{"formula": "MgCdZn2O4", "sg": "Pm", "case": "+1% biaxial strain in the (100) plane", "xc": "DFT-PBE", "longest Zn–neighbour distance in the first coordination sphere [Å]": 2.029, "εzz (z normal to the (100) plane) [%]": -1.566}
{"formula": "CdO8W2Zn", "sg": "No. 3", "case": "-1.2% strain applied along the [100] axis", "xc": "DFT-PBEsol", "longest Zn–neighbour distance in the first coordination sphere [Å]": 2.292, "average transverse strain [%]": 0.426}
{"formula": "O3SiZn", "sg": "No. 12", "case": "-2.25% strain applied along the [010] axis", "xc": "DFT-PBEsol", "longest Zn–neighbour distance in the first coordination sphere [Å]": 2.002, "average transverse strain [%]": 0.469}
{"formula": "Hg2ZnTe3", "sg": "C2", "case": "+2% biaxial strain in the (001) plane", "xc": "DFT-PBE", "longest Zn–neighbour distance in the first coordination sphere [Å]": 2.789, "εzz (z normal to the (001) plane) [%]": -1.226}
{"formula": "SSe2TeZn4", "sg": "No. 25", "case": "+2% strain applied along the [100] axis", "xc": "DFT-PBEsol", "longest Zn–neighbour distance in the first coordination sphere [Å]": 2.586, "average transverse strain [%]": -0.619}
{"formula": "Hg3MgTe5Zn", "sg": "No. 44", "case": "-1.5% equibiaxial strain in (100)", "xc": "DFT-PBEsol", "longest Zn–neighbour distance in the first coordination sphere [Å]": 2.664, "εzz (z normal to the (100) plane) [%]": 1.399}
{"formula": "Pt3Zn5", "sg": "Pmm2", "case": "-0.75% biaxial strain in the (001) plane", "xc": "DFT-PBE", "longest Zn–neighbour distance in the first coordination sphere [Å]": 2.841, "εzz (z normal to the (001) plane) [%]": 0.793}
{"formula": "MgO2Zn", "sg": "No. 31", "xc": "DFT-PBE", "longest Zn–neighbour distance in the first coordination sphere [Å]": 2.018}
{"formula": "HgS4Zn3", "sg": "No. 6", "case": "P = 6 GPa", "xc": "DFT-PBEsol", "longest Zn–neighbour distance in the first coordination sphere [Å]": 2.298, "ΔV/V0 [%]": -6.838}